Calculated properties

crystal & symmetry & system & method & remark & ⟨ε⊥⟩ [%] \\
\hline
Sc3In2N5 & I4/mmm & +2.25% uniaxial strain along [001] & DFT (PBE) & - & -0.568 \\
intermetallic AuCu2 & I4/mmm & under uniaxial strain of +0.5% in the [110] direction & DFT (PBEsol) & - & -0.169 \\
barium copper fluoride (BaCuF4) & Cmc21 & under uniaxial strain of -1% in the [100] direction & DFT (PBEsol) & doubtful & 0.350 \\
intermetallic Li4Mg2PbSn & R-3m & under uniaxial strain of -1.5% in the [0001] direction & DFT (PBE) & - & 0.058 \\
Ru4Pt2NiAl7 & P4mm & -1.6% uniaxial strain along [110] & r2SCAN meta-GGA & - & 0.417 \\
ordered Sc0.5In0.5N & R-3m & under uniaxial strain of +0.8% in the [0001] direction & DFT (PBEsol) & - & -0.160 \\
NbNO & I41md & under uniaxial strain of -1% in the [110] direction & DFT (PBE) & - & 0.421 \\
ordered MoS1.5Te0.5 & P3m1 & under uniaxial strain of +4.5% in the [0001] direction & PBE+D3(BJ) & - & -0.166 \\
Ta2CN & P-6m2 & under uniaxial strain of -1.2% in the [0001] direction & DFT (PBE) & - & 0.196 \\
ST12 germanium & - & under uniaxial strain of +2.4% in the [110] direction & DFT (PBE) & - & -0.601 \\
AlB5N6 & P3m1 & under uniaxial strain of +2% in the [1-100] direction & DFT (PBE) & - & -0.239 \\
Sr2RuFeO6 & P4/mmm & +1.5% uniaxial strain along [110] & DFT (PBEsol) & - & -0.409 \\
intermetallic Hf2Ni2Sn & P4/mbm & under uniaxial strain of +0.5% in the [001] direction & DFT (PBE) & - & -0.170 \\
Ga2NAs & P3m1 & under uniaxial strain of +1% in the [11-20] direction & DFT (PBE) & - & -0.263 \\
Ba2ZrPbO6 & P4/mmm & +1.5% uniaxial strain along [001] & DFT (PBEsol) & - & -0.312 \\
tantalum niobium tungsten carbide (TaNbWC3) & P3m1 & under uniaxial strain of -2.25% in the [0001] direction & r2SCAN meta-GGA & - & 0.677 \\
Mg2SnSiN4 & I-4 & -1.6% uniaxial strain along [001] & DFT (PBE) & - & 0.630 \\
scandium indium gallium nitride (ScInGaN3) & P3m1 & under uniaxial strain of +1.5% in the [1-100] direction & DFT (PBE) & - & -0.440 \\
ordered Ge0.75Si0.25 & P-6m2 & under uniaxial strain of -1.5% in the [0001] direction & r2SCAN meta-GGA & - & 0.199 \\
beta-sodium disulfide & P63/mmc & under uniaxial strain of -1% in the [0001] direction & DFT (PBE) & - & 0.122 \\
W3MoS3Se5 & P3m1 & under uniaxial strain of -1% in the [11-20] direction & PBE+D3(BJ) & - & 0.167 \\
ordered InP0.875As0.125 & R3 & under uniaxial strain of -1.2% in the [0001] direction & r2SCAN meta-GGA & - & 0.316 \\
beta-silicon nitride & P63/m & under uniaxial strain of +1.2% in the [1-100] direction & DFT (PBE) & - & -0.325 \\
ordered Sc0.75In0.25N & R-3m & under uniaxial strain of +0.8% in the [0001] direction & DFT (PBEsol) & - & -0.152 \\